DFT results

| compound | symmetry | system | expt. | theory | remark | result |
|---|---|---|---|---|---|---|
| ordered Hf0.5Zr0.5Ag4 | C2/m | +3.6% strain along [100], no Poisson relaxation | - | r2SCAN | - | density of states within about 0.2 eV of the Fermi level 0.436 states/eV per atom; energy relative to the unstrained cell 11.56 meV/atom; uniaxial stress, positive in tension 5.394 GPa |
| Nb2S5 | Pnma | - | - | PBEsol | - | density 3.457 g/cm³; mean distance to the nearest neighbour 2.281 Å; lattice constant a 12.10 Å; lattice constant b 4.587 Å; lattice constant c 11.98 Å; mean distance from the S site to its first shell of neighbours 2.403 Å |
| Pd4ZnAg2 | Immm | - | - | PBEsol | - | formation energy -0.2 eV/atom |
| fcc Ir | Fm-3m | +3% shear strain between [110] and [001] | - | r2SCAN | - | mean distance to the nearest neighbour 2.695 Å; shortest distance from Ir to its first shell of neighbours 2.695 Å; longest distance from Ir to its first shell of neighbours 2.753 Å |
| Ca2PbCl6 | P-31m | +1.5% isotropic strain within the (0001) plane | - | HSE06+D3 | - | strain normal to the (0001) plane -1.550 % |
| silver thiophosphate | I-42m | -2% isotropic strain within the (001) plane | - | HSE06 | - | strain normal to the (001) plane 2.789 % |
| AgCu2Cl4 | P-42m | under 1 GPa | - | GFN1-xTB (tight binding) | doubtful: the average over energy may be far from the value at the Fermi level itself, and can even change the other way | density of states within about 0.2 eV of the Fermi level 2.381 states/eV per atom |
| Ga7As6Sb | R3m | (0001) plane strained biaxially by +3%, remaining dimensions unchanged | - | BEEF-vdW | - | energy relative to the unstrained cell 17.08 meV/atom; mean in-plane stress, positive in tension 3.509 GPa |
| Sc3GaAl4N8 | Cm | +2% isotropic strain within the (010) plane | - | r2SCAN | - | hole mass (harmonic mean over directions) 1.165 m_e; energy relative to the unstrained cell 9.123 meV/atom; mean in-plane stress, positive in tension 6.271 GPa |
| NiCu | P3m1 | at 4 GPa | - | rSCAN | - | magnetic moment 0.3 μB/atom |
| VBr2I | Ama2 | spiral order, spins rotating in 90° steps | - | LDA | - | largest spin moment on one atom 1.625 μB; energy relative to the parallel start 3.669 meV per V atom |
| LaSH | P-6m2 | - | - | QSGW | - | calculated band gap 3.4 eV |
| C24H12Cl4N4O2S8 | P-1 | under 3 GPa | - | r2SCAN | - | density of states within about 0.4 eV of the Fermi level 0.069 states/eV per atom |
| Fe3CuO | Pm-3m | - | - | BEEF-vdW | - | magnetic moment 1.4 μB/atom |
| Mn6O | P-31m | -2.25% uniaxial strain along [11-20], other dimensions held | - | LDA | - | density of states within about 0.2 eV of the Fermi level 1.122 states/eV per atom |
| Sr2Pd2TeSeO12 | C2 | - | - | TASK | - | calculated smallest direct gap 2.222 eV |
| BaTiP2 | R-3m | same cell size and shape as BaHfP2 | - | r2SCAN | - | mean distance to the nearest neighbour 2.790 Å; mean distance from the Ti site to its 6 nearest neighbours 2.638 Å |
| PtNi3Si2 | P-6m2 | under 1.5 GPa | - | PBEsol | - | density of states within about 0.2 eV of the Fermi level 0.550 states/eV per atom |
| Fe3Ga | Pm-3n | - | Fe3Ga (Fm-3m): ordered moment 2.18 μB (for Fe, 298 K, site D) | PBEsol+SOC | - | density of states within about 0.2 eV of the Fermi level 0.591 states/eV per atom; largest spin moment on one atom 2.289 μB; largest orbital moment on one atom, in size 0.066 μB |
| C6H5I2N | P2_12_12_1 | +2% isotropic strain within the (010) plane | - | r²SCAN+D3(BJ)-ATM | - | hole mass (harmonic mean over directions) 3.732 m_e; energy relative to the unstrained cell 0.239 meV/atom; mean in-plane stress, positive in tension 0.149 GPa |
| Ir7Sn | Fm-3m | same cell size and shape as Pt7Sn | - | PET-OMat-S (machine-learned potential) | - | bulk modulus 212 GPa |
| Na2CdBr4 | Cmmm | uniaxially strained by -2.25% along [001] | - | HSE06 | doubtful | hole mass (harmonic mean over directions) 1.528 m_e |
| B5AlN4P2 | R3 | -1% biaxial strain in the (0001) plane | - | PET-MAD-S 1.6 (machine-learned potential) | - | volume 9 Å³/atom |
| BaCoCu2 | R-3m | - | - | PET-OMat-S (machine-learned potential) | - | volume 21 Å³/atom |
| Rb3K2LiAs2 | R-3m | same cell size and shape as Rb3K2LiSb2 | - | r2SCAN | - | electron effective mass 0.15 m_e |
| Ge2S2TeSe | Pmc2_1 | - | - | SCAN+rVV10 | - | calculated band gap 0.0 eV |
| PtAu2AgIn2 | R3m | - | - | HSE06 | - | density of states within about 0.2 eV of the Fermi level 0.317 states/eV per atom |
| TiWAl6 | C2/m | - | - | PBEsol | - | density of states within about 0.2 eV of the Fermi level 0.238 states/eV per atom |
| PdRu6Sn4 | P3m1 | - | - | r2SCAN | doubtful: it includes the strain energy of another functional's geometry | formation energy 0.1 eV/atom |
| Be2Zn3Te5 | R3m | - | - | r2SCAN | - | hole mass (harmonic mean over directions) 0.288 m_e |
| ZrHfCrC | P-6m2 | - | - | PBEsol+DMFT | - | largest lasting moment of a d shell in the paramagnet 0.597 μB; largest instantaneous moment of a d shell 2.046 μB; mass enhancement of the quasiparticles 1.319 |
| Cu3Ge | I4/mmm | - | - | PET-OMat-S (machine-learned potential) | - | formation energy 0.0 eV/atom |